ScAl5N5 in No. 156
functional: r2SCAN meta-GGA
volume: 11.4 Å³ per atom

LiNbGa2(311) surface in No. 123
functional: r2SCAN meta-GGA
surface energy: 1.58 J/m²